DFT results

With PBE+D3(BJ), we obtain for NbMo2WTe8 (Pm) a mean distance from W to its 8 nearest neighbours of 2.790 Å and a mean distance from Mo to its 8 nearest neighbours of 2.793 Å.